Computed values

formula; symmetry; case; functional; remark; result
Ru2Co3PtAl6; P4/mmm; -; PET-OMat-S (machine-learned potential); -; "shear modulus (Hill average) 88.09 GPa; Young's modulus (Hill average) 226.8 GPa; elastic constant C11 243.6 GPa; elastic constant C12 145.5 GPa; elastic constant C13 132.9 GPa; elastic constant C33 295.6 GPa"
OsSn2; I4/mcm; -3% uniaxial strain along [100]; r²SCAN; -; volume 19.5 Å³ per atom
C10H8Cl2F2N2Pt; P-1; at 0.5 GPa; r²SCAN+D3(BJ); doubtful; hole mass (harmonic mean over directions) 9.333 m_e
Cl6 Na2 Os1; R-3, no. 148; -1.5% (0001) biaxial strain, out-of-plane dimension fixed; optPBE-vdW; -; "largest spin moment on one atom 1.447 μB; energy relative to the unstrained cell 2.708 meV/atom; mean in-plane stress, positive in tension -0.828 GPa"
Al5 In2 N2 P5; R3m, no. 160; -; MACE-MPA-0 (machine-learned potential); without LO-TO splitting; highest zone-center phonon 682 cm⁻¹
In1 Na1 O1; Pmmm, no. 47; at 2.5 GPa; LDA; -; volume 15.2 Å³ per atom
Al1 Ga4 In1 N6; P3, no. 143; uniaxial [0001] strain of -1.5%, laterally clamped; r²SCAN; -; calculated band gap 2.27 eV
TaTi3Si4C8; R3m; at 6 GPa; PBEsol; -; density of states within about 0.4 eV of the Fermi level 0.176 states/eV per atom